DFT results

compound, space group, system, theory, workfunction [eV]
Cu2Pt3, R-3m, "(0001) slab, 10.8 Å film", GGA-PBEsol, 5.84
SrNbO3, I4/mcm, "(100) surface, 5.7 Å film", HSE, 2.78
PdPt4Fe, -, "slab cut parallel to the (101) plane, about 11 Å thick, with Co for the outermost Pt", r²SCAN, 4.38
Zn5Au, P2_1/m, "(010) slab, 8.0 Å film", GGA-PBEsol, 3.91
RhGeO4, Cmmm, "(010) slab, 12.6 Å film", r²SCAN, 7.03
Ga3NiSc3Ge2, P-62m, "(10-10) slab, 22.9 Å film", LDA, 3.66
Ga2Ir2Ta2Zr, R-3m, "(10-11) slab, 11.1 Å film", r2SCAN+SOC, 4.65
Au2CaSi2, -, "slab cut parallel to the (100) plane, about 11 Å thick, with Ag for the outermost Au", LDA, 4.50